Simulation summary

Task: estimate the PET-OMAD-S (machine-learned potential) result for Zr4Pt4SiGe3 (space group Pm) (remark: without LO-TO splitting).
Answer: ω_max(Γ) 359 cm^-1

Task: estimate the HSE06 result for CdCrRh2 intermetallic (space group P4/mmm) (remark: without LO-TO splitting).
Answer: ω_max(Γ) 310 cm^-1

Q: What does PET-OMat-S (machine-learned potential) give for ordered Ta0.5Nb1.5PtSi2 (space group Cm) (remark: without LO-TO splitting)?
A: The ω_max(Γ) is 501 cm^-1.

Q: What does PET-OMat-S (machine-learned potential) give for IrCuZnGa intermetallic (space group I-4m2) (remark: without LO-TO splitting)?
A: The ω_max(Γ) is 197 cm^-1.

Q: What does PET-OMat-S (machine-learned potential) give for MoFeGa intermetallic (space group I4mm) (remark: without LO-TO splitting)?
A: The ω_max(Γ) is 256 cm^-1.

Q: What does PET-OMAD-S (machine-learned potential) give for ZrNb4 (space group C2/m) (remark: without LO-TO splitting)?
A: The ω_max(Γ) is 172 cm^-1.

Q: What does PET-MAD-S 1.6 (machine-learned potential) give for TaMo6 intermetallic (space group Fmmm) (remark: without LO-TO splitting)?
A: The ω_max(Γ) is 214 cm^-1.

Task: estimate the PBEsol result for Au2SbSe (space group R-3m) (remark: without LO-TO splitting).
Answer: ω_max(Γ) 152 cm^-1

Task: estimate the PBEsol result for EuMgBi2 intermetallic (space group I4/mmm) (remark: without LO-TO splitting).
Answer: ω_max(Γ) 238 cm^-1

Q: What does PET-OMat-S (machine-learned potential) give for Ta4RuAu intermetallic (space group P4/mmm) (remark: doubtful: it relaxed to a cell whose proportions differ from the given one's by over 8%; without LO-TO splitting)?
A: The ω_max(Γ) is 182 cm^-1.

Q: What does PET-OMat-S+D3(BJ) (machine-learned potential) give for the calcium vanadium iodide CaVI4 (space group P2/m) (remark: without LO-TO splitting)?
A: The ω_max(Γ) is 216 cm^-1.

Task: estimate the SevenNet-l3i5 (machine-learned potential) result for La4WSe2S (space group Fmmm) (remark: without LO-TO splitting).
Answer: ω_max(Γ) 231 cm^-1

Q: What does PBEsol give for Hf4Pd5In (space group P4/mmm) (remark: without LO-TO splitting)?
A: The ω_max(Γ) is 150 cm^-1.

Q: What does rVV10 give for C10H5FN2 (space group P-1) (remark: without LO-TO splitting)?
A: The ω_max(Γ) is 3145 cm^-1.

Task: estimate the SevenNet-0 (machine-learned potential) result for V2Fe3Sn3 intermetallic (space group Pmmm) (remark: without LO-TO splitting).
Answer: ω_max(Γ) 229 cm^-1

Q: What does EAM (force field) give for WMo2Ni intermetallic (space group P4/mmm) (remark: without LO-TO splitting)?
A: The ω_max(Γ) is 203 cm^-1.

Q: What does PBEsol give for Ta2FeIr3 (space group Cmmm) (remark: without LO-TO splitting)?
A: The ω_max(Γ) is 230 cm^-1.

Q: What does MACE-MPA-0 (machine-learned potential) give for the indium niobium bromide In2NbBr6 (space group C2/m) (remark: without LO-TO splitting)?
A: The ω_max(Γ) is 196 cm^-1.

Q: What does PET-OMat-S (machine-learned potential) give for V3Ir2 intermetallic (space group P4/mmm) (remark: without LO-TO splitting)?
A: The ω_max(Γ) is 347 cm^-1.

Task: estimate the SevenNet-l3i5 (machine-learned potential) result for WCo2Zn intermetallic (space group P4/mmm) (remark: doubtful: it relaxed to a cell whose proportions differ from the given one's by over 8%; without LO-TO splitting).
Answer: ω_max(Γ) 302 cm^-1

Task: estimate the PET-OMat-S (machine-learned potential) result for the magnesium copper cadmium phosphide Mg3Cu2Cd2P4 (space group P-3m1) (remark: without LO-TO splitting).
Answer: ω_max(Γ) 267 cm^-1

Q: What does PET-OMat-S (machine-learned potential) give for Mn3Co4Sn2 intermetallic (space group P-3m1) (remark: without LO-TO splitting)?
A: The ω_max(Γ) is 251 cm^-1.

Task: estimate the PET-MAD-S 1.6 (machine-learned potential) result for Sc3VC2P2 (space group P-3m1) (remark: without LO-TO splitting).
Answer: ω_max(Γ) 584 cm^-1

Task: estimate the PET-OMat-S (machine-learned potential) result for the niobium arsenide Nb5As (space group Cmmm) (remark: without LO-TO splitting).
Answer: ω_max(Γ) 246 cm^-1